Calculated properties

At the GW (G₀W₀@r2SCAN) level, Hf2La2O5Se2 in I4/mmm shows a calculated band gap of 3.31 eV.
At the GW (G₀W₀@r2SCAN) level, YLaO3 in Imma shows a calculated band gap of 5.65 eV.